formula; space group; case; functional; remark; result
gas-phase dissociative ionization e⁻ + GaCl3(thf) → GaCl3 + THF⁺ + 2 e⁻; -; thf: tetrahydrofuran; PBE0-D3(BJ)//ωB97X-D3(BJ); not checked against measurements; thermochemical onset at 0 K 10.21 eV
adsorbate-free AlN(10-10); -; reaction In (adatom) + Al (top layer) → In (top layer) + Al (adatom) (incorporation of an adatom), surface cell area 1.23 nm²; rev-vdW-DF2//r2SCAN+rVV10; "not checked against measurements; includes a rearrangement of the surface"; incorporation energy, with negative values meaning that incorporation is favored 2.12 eV
InGaZnO4 (amorphous, low density, 4.75 g/cm³); -; 96 O atoms, defect-free, melt-quenched sample 5; HSE06 on r2SCAN geometries; "such values missed their lab check; a learned potential made the glass"; "all-site mean magnitude of C_Q (e²qQ/h) for ¹⁷O 4.12 MHz; average absolute ¹⁷O NQCC (C_Q) across the 66 sites bonded to 3 metal cations 4.83 MHz; average absolute ¹⁷O NQCC (C_Q) across the 30 sites bonded to 4 metal cations 2.56 MHz"
anatase TiO2; I41/amd; P on O's site; DFT-r2SCAN; -; "minimum P–O interatomic distance in charge state +7 1.58 angstrom; off-centre displacement of the P atom at charge +7 1.89 angstrom; minimum P–O interatomic distance in charge state +5 1.55 angstrom; off-centre displacement of the P atom at charge +5 1.44 angstrom; minimum P–Ti interatomic distance in charge state -1 2.25 angstrom; off-centre displacement of the P atom at charge -1 0.79 angstrom"
Dy-doped layered hexagonal GaN (33.3% of cation sites, layers held flat); -; fully relaxed Ga32Dy16N48 supercell, one special quasi-random structure; DFT-r2SCAN; not checked against measurements; total energy relative to the wurtzite structure 269.4 meV per formula unit
reaction Ru(CH3C(O)CHC(CH2)O)(acac)(CO)2* → Ru(acac)(CO)2* + CH3C(O)CHC(CH2)O* on Ru(10-11); -; acac: acetylacetonate; optB88-vdW//rev-vdW-DF2; this method puts whole depositions too far uphill; reaction energy at infinite separation of the adsorbed species -0.89 eV
amorphous SiO2 bearing 4.1 OH groups per square nanometer; -; "surface O atom (bonded to Si, and to Si of the adsorbate; 0.4 Å below the adsorbate-free surface's top heavy atom) beside the adsorbed product of the step O-SiCl3* + H2O → O-SiCl2(OH)* + HCl (earlier: SiCl4 binds at O-H and loses Cl as HCl), surface concentration Γ = 0.69 nm⁻²"; HSE06 ΔSCF on r2SCAN+rVV10 geometries; "its lab check passed, but had no case like this; one small patch, and a learned potential made the glass; the surface is metastable, as it has a lower form; the product may have lower forms"; "O 1s XPS peak position on a binding-energy scale zeroed at the adsorbate-free surface's vacuum level and calibrated with one measured line 538.29 eV; O 1s relative binding energy (substrate line set to zero) 0.12 eV"
near-interface V_O, monoclinic HfO2(001) on amorphous SiO2; -; 2.2 Å into the amorphous SiO2 from interface 1, total charge 0, reaction: among the atoms of Si-Si + a free H atom, a step that breaks Si-Si and Si-O and forms Si-H; DFT-r2SCAN; "one path at one site in one model; a more direct path may be much lower; not checked against measurements"; reverse reaction barrier 1.35 eV
the reaction Ir(acac)3* + O* → Ir(acac)2* + CH3C(O)2CHC(CH3)O* on Ir(111) precovered with 5.0 O per nm²; -; 1.61 nm² cell, acac: acetylacetonate; harmonic transition-state theory on r2SCAN+rVV10//rev-vdW-DF2; "the same calculation in rev-vdW-DF2 missed its lab check on clean surfaces' barriers; the barrier may be too low, as DFT didn't follow the whole path; the path may rise further; only an estimate, as no saddle converged; may be too fast, as any rise to the separated fragments isn't counted"; "common logarithm of the rate constant of the forward reaction in s⁻¹ per site, at 200 °C and unit coverages -17.7; common logarithm of the rate constant of the forward reaction in s⁻¹ per site, at 300 °C and unit coverages -12.3; common logarithm of the rate constant of the forward reaction in s⁻¹ per site, at 400 °C and unit coverages -8.5"
an isolated pair of neutral F and Al atoms; -; lowest electronic state found, spin-unrestricted; scalar-relativistic CCSD(T); unlike r2SCAN's; net number of unpaired electrons at 0.1 Å 4
fluorinated (-111) facet of m-ZrO2 carrying 18.0 F per square nanometre; -; ligand transfer F* + GeCl4 → Cl* + GeFCl3, which hands Cl to a top Zr atom (originally bonded to 5 F and 3 O), surface unit cell of 1.33 nm²; r2SCAN+rVV10; "this method missed its lab check on barriers; a higher saddle may lie on the way; the starting site has a lower form; the surface is metastable, as it has a lower form"; "Ea from the adsorbed state 0.84 eV; transition state energy with respect to the separated reactants 0.36 eV; ETS − E_products(ads) 0.08 eV; overall energy barrier, desorption included (largest energy rise from any state to any later state) 0.96 eV"
bond scission of adsorbed MoO(OH)Cl2 that gives MoO2Cl2* and H* on molybdenum (321); -; -; rev-vdW-DF2; this method puts whole depositions too far uphill; reaction energy at infinite separation of the adsorbed species -0.85 eV
F on O's site in amorphous In-Ga-Zn oxide (In:Ga:Zn = 3:1:1); -; at an O site originally bonded to Zn at 1.92 Å, In at 2.06 Å, In at 2.08 Å, Fermi level at the conduction band minimum, against ½F2 and ½O2; DFT-r2SCAN; "a learned potential made the glass; not checked against measurements; one site in one model"; formation energy of the defect in the +1 charge state -1.49 eV
gas-phase dissociative electron attachment e⁻ + ZnMe(OiPr) → ZnMe + OiPr⁻; -; -; B2GP-PLYP-D3(BJ)//ωB97X-D3(BJ); not checked against measurements; thermochemical onset at 0 K 2.08 eV
Pd2Al; Pnma; r2SCAN structure, axes b < a < c; r2SCAN + Boltzmann transport with a constant mean free path; not checked against measurements; "transverse ordinary magnetoresistance Δρ/ρ0 (three-axis mean, B × mean free path = 100 T·nm) 1.7 %; transverse ordinary magnetoresistance Δρ/ρ0 (three-axis mean, B × mean free path = 1000 T·nm) 41 %; three-axis-averaged longitudinal orbital magnetoresistance at Bλ = 100 T·nm 1.2 %; three-axis-averaged longitudinal orbital magnetoresistance at Bλ = 1000 T·nm 24 %"
gas-phase reaction Ti(NMe2)3(OSiMe3) → Ti(NMe2)3 + OSiMe3; -; -; a collision-limit estimate on r2SCAN-D4//PBE0-D3(BJ); not checked against measurements; "log10(k∞,max/s⁻¹) at 200 °C -37.4; log10(k∞,max/s⁻¹) at 300 °C -27.4; log10(k∞,max/s⁻¹) at 400 °C -20.4"